Simulation summary

CaAlGa<sub>2</sub> [Cmcm, orthorhombic] by SevenNet-0 (machine-learned potential) (remark: doubtful: the cell is unstable against strain in DFT) → G<sub>Hill</sub> 9.77 GPa, polycrystalline Young's modulus (Hill) 27.50 GPa, ν (Hill average) 0.407, v<sub>L</sub> (polycrystal) 3.847 km/s, aggregate shear-wave velocity V<sub>S</sub> 1.526 km/s, Debye temperature from elastic constants 188.3 K
Hg<sub>2</sub>SnGeP<sub>4</sub> [I-4, tetragonal] by DFT (PBEsol) → G<sub>Hill</sub> 34.30 GPa, polycrystalline Young's modulus (Hill) 88.50 GPa, C11 100.7 GPa, C12 54.68 GPa, C13 56.09 GPa, C33 97.50 GPa
Pb<sub>2</sub>SrS<sub>3</sub> [Immm, orthorhombic] by PET-MAD-S 1.6 (machine-learned potential) → G<sub>Hill</sub> 30.27 GPa, polycrystalline Young's modulus (Hill) 76.43 GPa, ν (Hill average) 0.262, v<sub>L</sub> (polycrystal) 3.922 km/s, aggregate shear-wave velocity V<sub>S</sub> 2.226 km/s, Debye temperature from elastic constants 245.3 K
Mg<sub>5</sub>InSi [P4/mmm, tetragonal] by SevenNet-0 (machine-learned potential) → G<sub>Hill</sub> 12.39 GPa, polycrystalline Young's modulus (Hill) 33.78 GPa, C11 61.25 GPa, C12 33.66 GPa, C13 30.90 GPa, C33 58.27 GPa
BaMnSb [P4/nmm] by SevenNet-0 (machine-learned potential) (remark: not the ground state) → G<sub>Hill</sub> 14.94 GPa, polycrystalline Young's modulus (Hill) 39.11 GPa, C11 64.07 GPa, C12 22.27 GPa, C13 24.56 GPa, C33 41.68 GPa
Nb<sub>3</sub>VSn<sub>2</sub> [Amm2, orthorhombic] by PET-OMat-S (machine-learned potential) → G<sub>Hill</sub> 70.04 GPa, polycrystalline Young's modulus (Hill) 181.0 GPa, ν (Hill average) 0.292, v<sub>L</sub> (polycrystal) 5.327 km/s, aggregate shear-wave velocity V<sub>S</sub> 2.886 km/s, Debye temperature from elastic constants 361.5 K
CsMg3ZnPAs2 [Pmm2] by PET-OMat-S+D3(BJ) (machine-learned potential) (remark: doubtful: the cell is unstable against strain in DFT) → G<sub>Hill</sub> 21.66 GPa, polycrystalline Young's modulus (Hill) 53.59 GPa, ν (Hill average) 0.237, v<sub>L</sub> (polycrystal) 4.036 km/s, aggregate shear-wave velocity V<sub>S</sub> 2.370 km/s, Debye temperature from elastic constants 269.9 K
MnRuAs<sub>4</sub> [P2/m, monoclinic] by DFT (r2SCAN) (remark: doubtful) → G<sub>Hill</sub> 85.34 GPa, polycrystalline Young's modulus (Hill) 203.4 GPa, ν (Hill average) 0.192, v<sub>L</sub> (polycrystal) 5.498 km/s, aggregate shear-wave velocity V<sub>S</sub> 3.396 km/s, Debye temperature from elastic constants 433.4 K
La2Al2SeS3 [Cm] by DFT (PBEsol) → G<sub>Hill</sub> 42.27 GPa, polycrystalline Young's modulus (Hill) 105.7 GPa, maximum zone-centre vibrational frequency of the computational cell 379.1 1/cm, mixing energy relative to LaAlSe<sub>2</sub> and LaAlS<sub>2</sub> in the Pm structure 23.03 meV per atom, ν (Hill average) 0.250, v<sub>L</sub> (polycrystal) 5.164 km/s
Hg3S2Se [Cmc21] by SevenNet-l3i5 (machine-learned potential) → G<sub>Hill</sub> 12.90 GPa, polycrystalline Young's modulus (Hill) 35.44 GPa, ν (Hill average) 0.374, v<sub>L</sub> (polycrystal) 2.963 km/s, aggregate shear-wave velocity V<sub>S</sub> 1.331 km/s, Debye temperature from elastic constants 146.6 K
La<sub>2</sub>IrRh [Fm-3m, cubic] by PET-OMat-S (machine-learned potential) → G<sub>Hill</sub> 11.90 GPa, polycrystalline Young's modulus (Hill) 34.19 GPa, C11 114.0 GPa, C12 77.61 GPa, C44 8.89 GPa, ν (Hill average) 0.436
Ge<sub>3</sub>TiO<sub>8</sub> [P2/m, monoclinic] by DFT (PBEsol) → G<sub>Hill</sub> 127.0 GPa, polycrystalline Young's modulus (Hill) 321.3 GPa, ν (Hill average) 0.265, v<sub>L</sub> (polycrystal) 8.399 km/s, aggregate shear-wave velocity V<sub>S</sub> 4.748 km/s
Ga2AlSb2As [Imm2] by SevenNet-0 (machine-learned potential) → G<sub>Hill</sub> 19.14 GPa, polycrystalline Young's modulus (Hill) 50.67 GPa, ν (Hill average) 0.323, empirical-model Hv 2.891 GPa, v<sub>L</sub> (polycrystal) 3.891 km/s, aggregate shear-wave velocity V<sub>S</sub> 1.988 km/s
MoTi<sub>2</sub>SiC<sub>4</sub> [P3m1, trigonal] by PET-OMat-S (machine-learned potential) → G<sub>Hill</sub> 51.76 GPa, polycrystalline Young's modulus (Hill) 141.5 GPa, C11 253.0 GPa, C12 107.9 GPa, C13 162.5 GPa, C33 225.5 GPa
TaVNi<sub>2</sub>Al<sub>2</sub> [P-4m2, tetragonal] by DFT (PBEsol) → G<sub>Hill</sub> 81.75 GPa, polycrystalline Young's modulus (Hill) 210.0 GPa, C11 272.9 GPa, C12 110.6 GPa, C13 104.0 GPa, C33 279.0 GPa
CdIn<sub>2</sub>SnO<sub>6</sub> [R-3, rhombohedral] by PET-OMAD-S (machine-learned potential) → G<sub>Hill</sub> 57.30 GPa, polycrystalline Young's modulus (Hill) 150.4 GPa, C11 246.1 GPa, C12 124.0 GPa, C13 63.46 GPa, C33 219.8 GPa
ZnIn2GeO6 [R-3] by PET-OMat-S+D3(BJ) (machine-learned potential) → G<sub>Hill</sub> 62.21 GPa, polycrystalline Young's modulus (Hill) 162.2 GPa, C11 272.7 GPa, C12 135.2 GPa, C13 62.47 GPa, C33 206.6 GPa
TiTa<sub>2</sub>Sb [P4<sub>2</sub>/mmc, tetragonal] by SevenNet-0 (machine-learned potential) → G<sub>Hill</sub> 65.76 GPa, polycrystalline Young's modulus (Hill) 176.7 GPa, C11 303.4 GPa, C12 119.0 GPa, C13 146.7 GPa, C33 263.4 GPa
LuSbTe [I4/mmm] by MACE-MPA-0 (machine-learned potential) → G<sub>Hill</sub> 32.40 GPa, polycrystalline Young's modulus (Hill) 82.79 GPa, C11 104.1 GPa, C12 57.56 GPa, C13 31.76 GPa, C33 109.2 GPa
TaSiAs [P4/nmm] by PET-OMAD-S (machine-learned potential) → G<sub>Hill</sub> 94.72 GPa, polycrystalline Young's modulus (Hill) 237.9 GPa, C11 242.2 GPa, C12 125.4 GPa, C13 104.5 GPa, C33 311.1 GPa
IrAu<sub>3</sub> [I4/mmm, tetragonal] by PET-MAD-S 1.6 (machine-learned potential) → G<sub>Hill</sub> 38.61 GPa, polycrystalline Young's modulus (Hill) 108.1 GPa, C11 214.9 GPa, C12 154.9 GPa, C13 165.9 GPa, C33 213.6 GPa
W<sub>2</sub>NiAl<sub>3</sub> [R-3m, rhombohedral] by EAM (force field) (remark: doubtful: it relaxed to a cell whose proportions differ from the given one's by over 8%) → G<sub>Hill</sub> 59.46 GPa, polycrystalline Young's modulus (Hill) 160.4 GPa, C11 252.8 GPa, C12 137.0 GPa, C13 134.2 GPa, C33 272.4 GPa
MgCdZn<sub>2</sub>Te<sub>4</sub> [Cm, monoclinic] by SevenNet-0+D3(BJ) (machine-learned potential) → G<sub>Hill</sub> 12.31 GPa, polycrystalline Young's modulus (Hill) 33.79 GPa, maximum zone-centre vibrational frequency of the computational cell 264.3 1/cm, ν (Hill average) 0.372, v<sub>L</sub> (polycrystal) 3.399 km/s, aggregate shear-wave velocity V<sub>S</sub> 1.534 km/s
Sr<sub>5</sub>CaAg<sub>4</sub>Hg<sub>2</sub> [C2/m, monoclinic] by PET-OMat-S (machine-learned potential) → G<sub>Hill</sub> 12.58 GPa, polycrystalline Young's modulus (Hill) 32.89 GPa, ν (Hill average) 0.308, v<sub>L</sub> (polycrystal) 2.757 km/s, aggregate shear-wave velocity V<sub>S</sub> 1.453 km/s, Debye temperature from elastic constants 154.9 K